Crystal & Case & Theory & Remark & Result \\
\hline
Si(OH)(OtBu)3 adsorbed on α-cristobalite SiO2(101) with 4.9 single silanols per nm² & coverage 0.61 per nm², intact & r2SCAN+rVV10 & this method missed its lab check & E$_{ads}$ (negative for stable adsorption) -1.54 eV \\
H2S adsorbed on Si(110), with one H on each top Si atom & coverage 0.80 per nm², intact & RPBE-D3//r2SCAN+rVV10 & not checked against measurements & E$_{ads}$ (negative for stable adsorption) -0.16 eV \\
MoCl$_5$ adsorbed on H-precovered Mo(110) with 5.3 H atoms per nm² & 1.12 nm² cell & RPBE//rev-vdW-DF2 & the same calculation in rev-vdW-DF2 missed its lab check on clean surfaces; it may split as it lands & adsorption energy (negative values indicate binding) -4.13 eV \\
B$_2$H$_6$ on monoclinic HfO$_2$(001) after fluorination to 7.6 bridging F per square nanometre & coverage 0.95 per nm², intact & RPBE-D3//r2SCAN+rVV10 & not checked against measurements; one of several forms of this termination; the surface is metastable, as it has a lower form; at best metastable, as a reacted form is lower in r2SCAN+rVV10 & E$_{ads}$ (negative for stable adsorption) -0.43 eV \\
aniline adsorbed on bare W(110) & coverage 0.88 per nm², intact & vdW-DF2 & the same calculation in r2SCAN+rVV10 missed its lab check & E$_{ads}$ (negative for stable adsorption) -1.18 eV \\
GeH4 adsorbed on β-Si3N4(0001) with 6.0 OH and 6.0 NH per nm² & coverage 0.67 per nm², intact & r2SCAN+rVV10 & not checked against measurements; the surface is metastable, as it has a lower form & E$_{ads}$ (negative for stable adsorption) -0.27 eV \\
surface-bound AlH$_2$(CH$_3$) on aluminum-terminated θ-CuAl$_2$(001) & - & optB88-vdW//rev-vdW-DF2 & the same calculation in rev-vdW-DF2 missed its lab check & adsorption energy (negative values indicate binding) -1.89 eV; E$_f$ [reference phases: Al(s), CH$_4$(g), H$_2$(g)] -0.48 eV \\
N$_2$ on the fully Si–OH terminated 4H-SiC(0001) surface & coverage 1.02 per nm², intact & r2SCAN+rVV10 & not checked against measurements; an idealized termination & E$_{ads}$ (negative for stable adsorption) -0.11 eV \\